Calculated properties

Q: What does HSE06 on r2SCAN geometries give for Sn on Si's site at the perfect screw dislocation in Si [Fd-3m] (Burgers vector 1/2⟨110⟩, line along ⟨110⟩, core structure: glide set, reconstructed with a double period, one defect per 15.4 Å of line) (remark: the same calculation in r2SCAN missed its lab check)?
A: The binding energy to the dislocation (positive if they attract, charge 0) is 0.30 eV.

Task: estimate the DFT-r2SCAN result for Cu on Si's site at the Si core of the basal 30° Shockley partial in SiC [P63mc] (4H polytype, Burgers vector 1/3⟨1-100⟩, line along ⟨11-20⟩, glide plane (0001), core structure: glide set, with its core atoms paired along the line, one defect per 12.3 Å of line) (remark: this method missed its lab check in Si).
Answer: binding energy to the dislocation (positive if they attract, Fermi level at mid-gap, charge 0 at the core and -1 in the bulk) 2.11 eV, binding energy to the dislocation (positive if they attract, charge +1) 2.96 eV, binding energy to the dislocation (positive if they attract, charge 0) 2.45 eV, binding energy to the dislocation (positive if they attract, charge -1) 2.06 eV and binding energy to the dislocation (positive if they attract, charge -2) 1.19 eV